Calculated properties

formula  functional  result
KLaO$_{2}$(0001)/InN(0001)A heterojunction  r2SCAN+rVV10 with HSE06 band edges  valence band offset E$_{v}$(KLaO$_{2}$) − E$_{v}$(InN) 0.739 eV; conduction band offset E$_{c}$(KLaO$_{2}$) − E$_{c}$(InN) 5.18 eV
InSe(0001) (P-6m2)/LiI(100) heterojunction  r2SCAN+rVV10 with HSE06 band edges  valence band offset E$_{v}$(InSe) − E$_{v}$(LiI) 0.555 eV; conduction band offset E$_{c}$(InSe) − E$_{c}$(LiI) -3.31 eV
P-3m1 BaMg2As2(0001) on Fd-3m Ge(111)  r2SCAN+rVV10 with HSE06 band edges  valence band offset E$_{v}$(BaMg$_{2}$As$_{2}$) − E$_{v}$(Ge) -0.822 eV; conduction band offset E$_{c}$(BaMg$_{2}$As$_{2}$) − E$_{c}$(Ge) 0.0803 eV
Sr$_{3}$As$_{4}$(010)/Si(111) heterojunction, lattice match 3  r2SCAN+rVV10 with HSE06 band edges  valence band offset E$_{v}$(Sr$_{3}$As$_{4}$) − E$_{v}$(Si) 0.156 eV; conduction band offset E$_{c}$(Sr$_{3}$As$_{4}$) − E$_{c}$(Si) 0.171 eV